Simulation summary

| compound | symmetry | theory | average nearest-neighbor distance around Ta (CN = 4) [Å] |
|---|---|---|---|
| CdTa2O6 (cadmium metatantalate) | C2/m, #12 | GGA-PBEsol | 1.915 |
| LaScTa2O8 | C2, #5 | DFT-LDA | 1.907 |